First-principles data

Formula	Space group	Case	Theory	Remark	Result
Co3FeScZr3	C2/c	-	PBEsol+DMFT	-	maximum PM-phase persistent d-shell moment 0.584 Bohr magnetons; largest equal-time local magnetic moment of any d shell 1.752 Bohr magnetons; quasiparticle mass enhancement factor m*/m_b 1.813
Ti6C2N	P42/mnm	(001) surface, 9.2 Å film	PBEsol+DMFT	-	maximum PM-phase persistent d-shell moment 0.278 Bohr magnetons; largest equal-time local magnetic moment of any d shell 1.590 Bohr magnetons; quasiparticle mass enhancement factor m*/m_b 1.256
ScRuFe2C	P4/mmm	neutral Fe vacancy, 30-atom cell	PBEsol+DMFT	-	maximum PM-phase persistent d-shell moment 1.124 Bohr magnetons; largest equal-time local magnetic moment of any d shell 2.036 Bohr magnetons
NiCdCs2F6	Fm-3m	Al_Cd, 1 in 4	PBEsol+DMFT	not the ground state	maximum PM-phase persistent d-shell moment 1.949 Bohr magnetons; largest equal-time local magnetic moment of any d shell 1.962 Bohr magnetons
Mn3FeNi2	P4/mmm	(110) surface, 4.0 Å film	PBEsol+DMFT	-	maximum PM-phase persistent d-shell moment 3.771 Bohr magnetons; largest equal-time local magnetic moment of any d shell 3.877 Bohr magnetons
ordered W0.25Mo0.75	Fm-3m	Fe_Mo (next to 4 Mo and 4 W), 16.7% Fe	PBEsol+DMFT	-	maximum PM-phase persistent d-shell moment 1.692 Bohr magnetons; largest equal-time local magnetic moment of any d shell 2.289 Bohr magnetons
LiNbO3-type ZnTiO3	R3c	Mn substituting for Zn, 25% Mn	PBEsol+DMFT	-	maximum PM-phase persistent d-shell moment 4.781 Bohr magnetons; largest equal-time local magnetic moment of any d shell 4.804 Bohr magnetons
Rh3Cr	Pm-3m	Ga_Rh, 1 in 24	PBEsol+DMFT	-	maximum PM-phase persistent d-shell moment 1.842 Bohr magnetons; largest equal-time local magnetic moment of any d shell 2.713 Bohr magnetons
CuRhZrSi2	I-4m2	Zn_Cu, 1 in 5	PBEsol+DMFT	-	maximum PM-phase persistent d-shell moment 0.052 Bohr magnetons; largest equal-time local magnetic moment of any d shell 1.131 Bohr magnetons
Ni5Co(101)	P4/mmm	4.8 Å film	PBEsol+DMFT	-	maximum PM-phase persistent d-shell moment 1.356 Bohr magnetons; largest equal-time local magnetic moment of any d shell 1.791 Bohr magnetons; quasiparticle mass enhancement factor m*/m_b 3.647
Co2La(11-20)	P6/mmm	9.7 Å film	PBEsol+DMFT	-	maximum PM-phase persistent d-shell moment 0.930 Bohr magnetons; largest equal-time local magnetic moment of any d shell 1.612 Bohr magnetons; quasiparticle mass enhancement factor m*/m_b 2.385
Co4ScSb2	P4_2/mnm	-	PBEsol+DMFT	-	maximum PM-phase persistent d-shell moment 0.557 Bohr magnetons; largest equal-time local magnetic moment of any d shell 1.502 Bohr magnetons
NiTiP(001)	Pnma	3.4 Å film	PBEsol+DMFT	-	maximum PM-phase persistent d-shell moment 0.431 Bohr magnetons; largest equal-time local magnetic moment of any d shell 1.688 Bohr magnetons; quasiparticle mass enhancement factor m*/m_b 1.443
indium monosulfide (InS)	Pnnm	Ti_In, 6.25% Ti	PBEsol+DMFT	-	maximum PM-phase persistent d-shell moment 0.694 Bohr magnetons; largest equal-time local magnetic moment of any d shell 1.535 Bohr magnetons
Ni5Fe3	Cmmm	Cu_Fe (next to 4 Fe and 8 Ni), 1 in 12	PBEsol+DMFT	-	maximum PM-phase persistent d-shell moment 2.490 Bohr magnetons; largest equal-time local magnetic moment of any d shell 2.720 Bohr magnetons
TiGeO4(100)	I-4m2	3.7 Å film	PBEsol+DMFT	-	maximum PM-phase persistent d-shell moment 0.000 Bohr magnetons; largest equal-time local magnetic moment of any d shell 1.191 Bohr magnetons